Simulation summary

| Crystal | Case | Method | Remark | net reaction energy per atom removed [eV] |
|---|---|---|---|---|
| fluorinated (111) facet of bixbyite In₂O₃ carrying 3.4 F per square nanometre | reaction In* + 3 F* + CH4(g) → In vacancy + InF2(CH3)(g) + HF(g) at a top In atom (originally bonded to 3 O and 3 F), surface area of 1.78 nm² per cell | HSE06-D3(BJ)//r2SCAN+rVV10 | r2SCAN+rVV10 missed its lab check on which materials etch | 6.46 |
| β-ZrF4(100) | reaction Zr* + 4 F* + SiBr4(g) → Zr vacancy + ZrF3Br(g) + SiFBr3(g) at a top Zr atom (originally bonded to 6 F), 1.54 nm² cell | RPBE//r2SCAN+rVV10 | r2SCAN+rVV10 missed its lab check on which materials etch | 0.42 |